| crystal | case | method | remark | shortest K–N distance among the neighbors of K and of its initial site [angstrom] | K–N distance for the 2nd nearest N atom among the neighbors of K and of its initial site [angstrom] | K···N contact distance for the 3rd to 4th closest of the N atoms adjacent to K or to its site before relaxation [angstrom] | potassium–nitrogen separation for the 5th closest N in the combined coordination environment of K and its unrelaxed site [angstrom] |
|---|---|---|---|---|---|---|---|
| beta-trisilicon tetranitride | K incorporated on the Si sublattice (K_Si), -3 charge state, K relaxes to an interstitial-like position next to the vacated site | DFT (PBEsol) | its small supercell probably lowers the symmetry | 2.42 | 2.54 | 2.61 | 4.14 |